First-principles data

At the PBEsol level, BaTa2O6 (space group P-31m) shows a hole conductivity effective mass (directional harmonic mean) of 1.057 m₀, a polycrystalline shear modulus in the Voigt-Reuss-Hill approximation of 38.17 GPa, a VRH-averaged elastic modulus E of 101.1 GPa, an elastic constant C$_{11}$ of 220.3 GPa and an elastic constant C$_{12}$ of 118.7 GPa.

At the LDA level, ordered Rb$_{0.25}$Li$_{1.75}$O (space group P$\bar{4}$3m, cubic) shows a hole conductivity effective mass (directional harmonic mean) of 2.277 m₀.

According to PBEsol, LuNbO$_{8}$Si$_{2}$ (space group I$\bar{4}$, tetragonal) has a hole conductivity effective mass (directional harmonic mean) of 1.500 m₀, a polycrystalline shear modulus in the Voigt-Reuss-Hill approximation of 102.0 GPa, a VRH-averaged elastic modulus E of 266.7 GPa, an elastic constant C$_{11}$ of 425.2 GPa and an elastic constant C$_{12}$ of 186.2 GPa.

According to r²SCAN, Al$_{2}$B$_{4}$N$_{3}$P$_{3}$ (space group C222, orthorhombic) has a hole conductivity effective mass (directional harmonic mean) of 0.541 m₀.

At the LDA level, Cl$_{3}$CsSn (space group I4/mcm, tetragonal) shows a hole conductivity effective mass (directional harmonic mean) of 0.081 m₀, a polycrystalline shear modulus in the Voigt-Reuss-Hill approximation of 7.53 GPa, a VRH-averaged elastic modulus E of 20.84 GPa, an elastic constant C$_{11}$ of 36.61 GPa and an elastic constant C$_{12}$ of 25.87 GPa.

According to LDA, NaRhSSe (space group R3m, rhombohedral) has a hole conductivity effective mass (directional harmonic mean) of 1.461 m₀.

According to EV93, Ba$_{2}$S$_{3}$Sr (space group P$\bar{3}$m1, trigonal) has a hole conductivity effective mass (directional harmonic mean) of 0.686 m₀.

According to vdW-DF-C09, Hg2SnSiP4 (space group I-4) has a hole conductivity effective mass (directional harmonic mean) of 0.157 m₀.

At the r2SCAN+D3(BJ)-ATM level, Sr3CaN2F2 (space group R-3m) (remark: doubtful) shows a hole conductivity effective mass (directional harmonic mean) of 2.290 m₀.

At the PBEsol+D3(BJ) level, CaGa$_{4}$O$_{8}$Zn (space group F$\bar{4}$3m, cubic) (remark: doubtful) shows a hole conductivity effective mass (directional harmonic mean) of 4.101 m₀.

According to vdW-DF3-opt2, H$_{2}$SSeY$_{2}$ (space group P$\bar{3}$m1, trigonal) has a hole conductivity effective mass (directional harmonic mean) of 0.236 m₀, a polycrystalline shear modulus in the Voigt-Reuss-Hill approximation of 71.54 GPa, a VRH-averaged elastic modulus E of 170.1 GPa, an elastic constant C$_{11}$ of 190.3 GPa and an elastic constant C$_{12}$ of 48.65 GPa.

At the r²SCAN level, CaO$_{6}$P$_{2}$Pd (space group R3, rhombohedral) (remark: doubtful) shows a hole conductivity effective mass (directional harmonic mean) of 3.440 m₀.

At the r2SCAN+D3(BJ) level, ordered Mg$_{0.4}$Cd$_{0.2}$Zn$_{0.4}$Se (space group I$\bar{4}$m2, tetragonal) shows a hole conductivity effective mass (directional harmonic mean) of 0.414 m₀.

According to r²SCAN, Al$_{2}$N$_{6}$Sc$_{3}$Y (space group P2/m, monoclinic) has a hole conductivity effective mass (directional harmonic mean) of 0.352 m₀.

According to PBEsol, AsCaPSi (space group I2$_{1}$2$_{1}$2$_{1}$, orthorhombic) has a hole conductivity effective mass (directional harmonic mean) of 0.314 m₀.

According to rMGGAC, As$_{2}$BaO$_{4}$ (space group R$\bar{3}$m, rhombohedral) has a hole conductivity effective mass (directional harmonic mean) of 1.007 m₀.

At the LDA level, Mg$_{2}$N$_{6}$SrZr$_{3}$ (space group C2/m, monoclinic) shows a hole conductivity effective mass (directional harmonic mean) of 0.445 m₀ and an energy of mixing ΔE$_{mix}$ (reference states: SrZrN$_{2}$ and MgZrN$_{2}$, both in space group R$\bar{3}$m) of 89.92 meV per atom.

At the r²SCAN level, LiBeAs (space group P63mc) shows a hole conductivity effective mass (directional harmonic mean) of 0.234 m₀.

According to r²SCAN, KNO3 (space group R3m) (+1% biaxial strain in the (10-10) plane) has a hole conductivity effective mass (directional harmonic mean) of 3.522 m₀, an E$_{strain}$ of -0.044 meV per atom and a mean in-plane normal stress in the tension-positive convention of 0.284 GPa.

At the mBJ level, Cs3SO4F (space group P-43m) (remark: doubtful) shows a hole conductivity effective mass (directional harmonic mean) of 4.445 m₀.

At the LDA level, Se$_{2}$SnSr (space group R$\bar{3}$m, rhombohedral) shows a hole conductivity effective mass (directional harmonic mean) of 0.321 m₀.

According to r²SCAN, NbO$_{7}$Sr$_{2}$Ta (space group Cm, monoclinic) has a hole conductivity effective mass (directional harmonic mean) of 1.921 m₀, a frequency of the highest optical mode at Γ in the computed cell of 878.8 1/cm and an energy of mixing ΔE$_{mix}$ (reference states: Sr$_{2}$Nb$_{2}$O$_{7}$ and Sr$_{2}$Ta$_{2}$O$_{7}$, both in space group C2/m) of 0.241 meV per atom.

According to r²SCAN, CdPb$_{4}$Te$_{5}$ (space group Immm, orthorhombic) (remark: doubtful) has a hole conductivity effective mass (directional harmonic mean) of 0.288 m₀.

At the r²SCAN level, BaLaCuS2Se (space group Cmcm) shows a hole conductivity effective mass (directional harmonic mean) of 0.792 m₀.

At the PBEsol level, ordered Mg$_{0.4}$Cd$_{0.6}$Se$_{0.6}$S$_{0.4}$ (space group Cm, monoclinic) shows a hole conductivity effective mass (directional harmonic mean) of 0.369 m₀, a polycrystalline shear modulus in the Voigt-Reuss-Hill approximation of 16.09 GPa, a VRH-averaged elastic modulus E of 43.86 GPa, a frequency of the highest optical mode at Γ in the computed cell of 339.6 1/cm, an energy of mixing ΔE$_{mix}$ (reference states: Mg$_{2}$Cd$_{3}$Se$_{5}$ and Mg$_{2}$Cd$_{3}$S$_{5}$, both in space group Cm) of 4.849 meV per atom and a Hill-averaged Poisson ratio of 0.363.

According to r2SCAN+rVV10+SOC, HfS$_{6}$SnZr (space group Cm, monoclinic) has a hole conductivity effective mass (directional harmonic mean) of 0.910 m₀.

At the LDA level, ordered SnPbSTe$_{0.5}$Se$_{0.5}$ (space group Pm, monoclinic) shows a hole conductivity effective mass (directional harmonic mean) of 0.264 m₀, a polycrystalline shear modulus in the Voigt-Reuss-Hill approximation of 20.61 GPa, a VRH-averaged elastic modulus E of 51.95 GPa and a Hill-averaged Poisson ratio of 0.260.

According to rVV10, GeP$_{6}$Si$_{5}$ (space group Cm, monoclinic) (remark: doubtful: the gap is so narrow that the bands may be inverted) has a hole conductivity effective mass (directional harmonic mean) of 0.334 m₀.

According to r²SCAN, HgLiRbTe (space group F$\bar{4}$3m, cubic) has a hole conductivity effective mass (directional harmonic mean) of 0.594 m₀.

At the SG4 level, Mg2Sn2P3Sb (space group C2) shows a hole conductivity effective mass (directional harmonic mean) of 0.195 m₀ and a frequency of the highest optical mode at Γ in the computed cell of 353.6 1/cm.

At the EV93 level, AlBr$_{6}$La (space group Fm$\bar{3}$m, cubic) (remark: doubtful) shows a hole conductivity effective mass (directional harmonic mean) of 1.525 m₀.

According to PBEsol, F$_{6}$SrZr (space group Fm$\bar{3}$m, cubic) (remark: doubtful) has a hole conductivity effective mass (directional harmonic mean) of 5.896 m₀.